According to r²SCAN+rVV10, one Ru atom on free-standing monolayer 1H-MoTe2 with O in place of one Te of the upper face (at its deepest site) has a height above the sheet's mid-plane of -0.61 Å and a Bader charge of Ru of -0.28 e.
At the r²SCAN+rVV10 level, single Zr atom on suspended single-layer 1H-MoSe2 with one V_Se in the top face (adsorption site on approach from below) (remark: this method missed its lab check) shows a height above the sheet's mid-plane of -3.29 Å.
According to r²SCAN+rVV10, lone zinc adatom on suspended monolayer 1H-MoSe2 with one oxygen dopant replacing an Se atom of the upper face (transition state for permeation through the layer) has a height above the sheet's mid-plane of -0.53 Å, a Bader charge of Zn of 0.46 e, a Hirshfeld moment of Zn of 0.01 μB, a net spin moment of 0.0 μB, a shortest Zn-Se distance of 2.30 Å and a shortest Zn-Mo distance of 2.50 Å.